First-principles data

* Hf2TiSe4Te2 in C2/m, Sb substituting for Hf, 1 in 6: DFT-r2SCAN density of states within about 0.4 eV of the Fermi energy 0.251 states/eV per atom
* Al2 P4 Sr3 in C2/c, substitutional Ti on the Al site (Ti_Al), Ti doping level: 25%: BLYP total magnetic moment per cell 0.999 Bohr magnetons, maximum local spin moment 0.549 Bohr magnetons
* Ba1 Cu1 O1 S1 in Pmmm: DFT-HSE06 density of states within about 0.4 eV of the Fermi energy 0.249 states/eV per atom, mixing enthalpy with respect to P4/mmm BaCuO2 and P4/mmm BaCuS2 223.5 meV atom⁻¹
* C2 Hf4 N5 Ti3 in R3m, substitutional P on the N site (P_N) (site 2 of 5), P doping level: 20%: HISS density of states within about 0.4 eV of the Fermi energy 0.243 states/eV per atom
* Bi4 Ge1 Se8 Sn1 in Cm: DFT (LDA) heat of formation -0.30 eV per atom
* As1 Au1 N2 Ti4 in P-6m2: SevenNet-l3i5 (machine-learned potential) minimum optical phonon frequency ω_min at the Γ point (imaginary modes negative) 61.03 cm-1
* Al2 Fe8 Si1 in C2/m, (100)-oriented surface, 5.0 Å slab: DFT-HSE06 (remark: doubtful: it includes the strain energy of another functional's geometry) γ_surf 1.59 J m-2
* B1 Ga1 Ta4 in P4/mcc, (101)-oriented surface, 9.6 Å slab: DFT-HSE06 calculated band gap 0.00 eV
* Al5 As3 Ga1 P3 in Pm, neutral As monovacancy (V_As) (site 1 of 3), 24-atom host supercell: DFT-HSE06 calculated E_gap (HOMO-LUMO) 0.000 eV
* hexagonal titanium diboride: TM density of states within about 0.4 eV of the Fermi energy 0.141 states/eV per atom
* Al1 As1 Ga1 Sb1 in R3m, substitutional Mg on the Ga site (Mg_Ga) (next to 4 As), substitution level 1/8: r²SCAN-L (remark: doubtful: it includes the strain energy of another functional's geometry) substitutional energy -0.18 eV
* Sr2Ca6Ir in Fm-3m, Pd substituting for Ir, 1 in 4: r²SCAN+SOC density of states within about 0.4 eV of the Fermi energy 0.886 states/eV per atom
* Cd2Zn3S5 in C2, Hg substituting for Zn (site 2 of 2), 1 in 9: MACE-MPA-0 (machine-learned potential) substitutional energy 1.43 eV
* Au4In in C2/m, neutral In vacancy, 30-atom cell, In-rich: DFT-PBEsol ΔEf 1.31 eV
* Cu3Ge (tricopper germanide) in P63/mmc, (10-11)-oriented surface, 12.2 Å slab: DFT-PBEsol work function φ 4.58 eV; vs experiment: Cu3Ge (Pmmn): work function 4.47 eV (epitaxial film on sapphire, average value, Kelvin probe force microscopy)
* MgC2 in P42/mnm, Ba substituting for Mg, 1 in 8: DFT-PBEsol substitutional energy 0.97 eV
* HgZnO2 in R-3m, (10-10) surface, 5.5 Å film: DFT-PBEsol electron affinity χ 5.12 eV
* Nb1 Ru4 Ti3 in P4/mmm, neutral B interstitial (B_i), 32-atom host supercell: DFT-r2SCAN largest host-atom relaxation distance 0.331 angstrom
* Al1 Pd5 Zn4 in P4/mmm: SG4 (remark: doubtful: it includes the strain energy of another functional's geometry) heat of formation -0.63 eV per atom
* CsTl2NbTe4 in I-42m, (001) surface, 13.5 Å film: DFT (LDA) electron affinity χ 3.88 eV
* Co1 Hf1 Si1 in P4/nmm, (100)-oriented surface, 11.1 Å slab: BEEF-vdW (remark: doubtful: it includes the strain energy of another functional's geometry) γ_surf 2.58 J m-2
* Pb3Sn2SeTe4 in Imm2, (100) surface, 4.5 Å film: DFT-HSE06 electron affinity χ 3.42 eV
* Hf3 P1 Te3 in P21/m: vdW-DF3-opt1 density of states within about 0.4 eV of the Fermi energy 0.385 states/eV per atom
* CuSbSe in Pnma, (010) surface, 4.1 Å film: DFT-r2SCAN ⟨dNN⟩ 2.410 angstrom, slab thickness between the outermost nuclei 2.430 angstrom, minimum atomic pair distance r_min 2.306 angstrom